| Compound | Method | Remark | Result |
|---|---|---|---|
| Pb (111)/hexagonal MoTe2 (0001) | r2SCAN+rVV10 | this method failed a lab check: work of separation | work of separation 0.50 J/m² |
| Tl (0001) bonded to C-terminated tungsten carbide-type WC (0001) | r2SCAN+rVV10 | - | work of separation 2.03 J/m²; work of adhesion (at most twice the metal's surface energy) 0.94 J/m²; contact angle 0 degrees; spacing 1.99 Å |
| ZrN (100)/Sr2Nb5O9 (001) | r2SCAN+rVV10 | - | work of separation 1.38 J/m²; shortest distance across 2.30 Å; contact potential -0.77 eV |
| ZnGa2O4 (110)/NbFeSb (110) | r2SCAN+rVV10 | - | work of separation 2.29 J/m²; shortest distance across 1.91 Å; interface dipole 0.78 eV |
| Im-3m Mo(111) on C2/c ZrMo2O8(20-1) | r2SCAN+rVV10 | this method failed a lab check: work of separation | work of separation 2.38 J/m² |
| Cmce BaSiN2(010) on Cmcm Sr2Ta2O7(010) | r2SCAN+rVV10 | - | work of separation 0.89 J/m²; shortest distance across 2.83 Å; interface dipole -1.29 eV |
| In (101) bonded to Hf-terminated orthorhombic perovskite-type SrHfO3 (010) | r2SCAN+rVV10 | this method failed a lab check: a work of adhesion's change between two substrates | work of separation 0.71 J/m²; work of adhesion (at most twice the metal's surface energy) 0.71 J/m²; contact angle 69 degrees |
| Pd4S (110)/SrGeO3 (11-1) | r2SCAN+rVV10 | this method failed a lab check: work of separation | work of separation 0.90 J/m² |
| Ir (001) bonded to TiO2 (101) (anatase type) | r2SCAN+rVV10 | this method failed a lab check: a work of adhesion's change between two substrates | work of separation 1.39 J/m²; work of adhesion (at most twice the metal's surface energy) 1.39 J/m²; contact angle 128 degrees |
| CrBr3 (0001)/SrMg2As2 (0001) | r2SCAN+rVV10 | - | work of separation 0.38 J/m²; shortest distance across 2.73 Å; interface dipole 1.27 eV |
| Hf (0001)/PtCoO2 (01-12) | r2SCAN+rVV10 | - | work of separation 4.61 J/m²; shortest distance across 2.16 Å; contact potential -0.44 eV |
| GaSb (110)/RbLaSe2 (10-14) | r2SCAN+rVV10 | - | work of separation 0.42 J/m²; shortest distance across 2.52 Å; interface dipole 1.00 eV |
| Pm-3m SrTl(110) on Pmn21 Ag3PS4(100) | r2SCAN+rVV10 | this method failed a lab check: work of separation | work of separation 1.28 J/m² |
| As2Se3 (010)/HoNiSb (110) | r2SCAN+rVV10 | - | work of separation 1.23 J/m²; shortest distance across 2.34 Å; interface dipole 0.94 eV |
| TaN (10-10) (P-6m2)/ScAl3 (100) | r2SCAN+rVV10 | - | work of separation 2.97 J/m²; shortest distance across 1.91 Å; contact potential 1.05 eV |
| LiRhO2 (0001)/BaAl2O4 (0001) | r2SCAN+rVV10 | - | work of separation 2.31 J/m²; shortest distance across 1.80 Å; interface dipole -0.66 eV |